crystal, case, functional, remark, "isotropic aggregate bulk modulus, (KV + KR)/2 [GPa]", Hill-averaged shear modulus [GPa]
polar orthorhombic (Pca21) HfO2 with Mo on 6.25% of the cation sites and compensating vacancies on 3.12% of the cation sites, "stress-free, one quasi-random Hf29Mo2O64 cell", DFT-PBEsol, not checked against measurements, 186, 100
"tellurium-doped Hf0.5Zr0.5O2 in the polar Pca2_1 phase, Te on 3.12% of cation sites", "σ = 0, single SQS configuration, Zr16Hf15TeO64", DFT-PBEsol, not checked against measurements, 211, 106
tetragonal (P42/nmc) Hf0.5Zr0.5O2 with Cr on 12.5% of the cation sites and compensating vacancies on 3.12% of the O sites, "stress-free, one quasi-random Hf14Zr14Cr4O62 cell", r2SCAN+rVV10, "not checked against measurements; the tetragonal cell is distorted, and is tetragonal only on average", 205, 77
"polar orthorhombic (Pca21) Hf0.5Zr0.5O2 with Y on 6.25% of the cation sites, Ti on 3.12% of the cation sites and compensating vacancies on 1.56% of the O sites", "stress-free, one quasi-random Zr15Hf14Y2TiO63 cell", DFT-r2SCAN, not checked against measurements, 202, 100
tetragonal (P42/nmc) Hf0.5Zr0.5O2:In with In at a cation-site fraction of 18.8% and compensating V_O at an O-site fraction of 4.69%, "σ = 0, single SQS configuration, Hf13Zr13In6O61", r2SCAN+rVV10, "not checked against measurements; the tetragonal cell is distorted, and is tetragonal only on average; nearer to cubic than to tetragonal", 219, 90
polar o-Hf0.5Zr0.5O2 with 3.12% of the cations replaced by Sr and 1.56% of the O sites left vacant as compensation, "σ = 0, single SQS configuration, Zr16Hf15SrO63", r2SCAN+rVV10, not checked against measurements, 209, 107
polar orthorhombic (Pca21) HfO2 with uncompensated vacancies on 4.69% of the O sites, "stress-free, Hf32O61 cell", DFT-HSE06, not checked against measurements, 210, 115
Pca2₁ HfO2 with Gd on 6.25% and Ta on 6.25% of the cation sites, "σ = 0, single SQS configuration, Hf28Gd2Ta2O64", DFT-r2SCAN, not checked against measurements, 213, 112
polar o-ZrO2 with 9.38% of the cations replaced by Ni and 4.69% of the O sites left vacant as compensation, "σ = 0, single SQS configuration, Zr29Ni3O61", DFT-HSE06, not checked against measurements, 172, 80
"polar orthorhombic (Pca2_1) HfO2, Zr on 25% of cation sites, dopants filling adjacent cation planes in turn, planes normal to the polar phase's c axis", "no applied stress or strain, modeled with a Hf24Zr8O64 cell", DFT-r2SCAN, not checked against measurements, 219, 116
polar o-HfO2 with 6.25% of the cations replaced by Y and 1.56% of the O sites left vacant as compensation, "σ = 0, single SQS configuration, Hf30Y2O63", DFT-HSE06, not checked against measurements, 212, 108
O-deficient orthorhombic Pca2_1 ZrO2 with uncompensated vacancies on 1.56% of the O sites, "no applied stress or strain, modeled with a Zr32O63 cell", DFT (LDA), not checked against measurements, 219, 108
Pca2₁ Hf0.5Zr0.5O2 with Ga on 6.25% and Ta on 6.25% of the cation sites, "σ = 0, single SQS configuration, Hf14Zr14Ga2Ta2O64", r2SCAN+rVV10, not checked against measurements, 202, 106
ZrO2 with the monoclinic P21/c structure and dual cation substitution by In (3.12%) and Nb (3.12%), "σ = 0, single SQS configuration, Zr30InNbO64", r2SCAN+rVV10, not checked against measurements, 166, 92
polar orthorhombic (Pca21) HfO2 with Fe on 18.8% of the cation sites and compensating vacancies on 4.69% of the O sites, "stress-free, one quasi-random Hf26Fe6O61 cell", r2SCAN+rVV10, not checked against measurements, 176, 86
polar orthorhombic (Pca21) HfO2 with Be on 6.25% of the cation sites and compensating vacancies on 3.12% of the O sites, "stress-free, one quasi-random Hf30Be2O62 cell", DFT-HSE06, not checked against measurements, 194, 96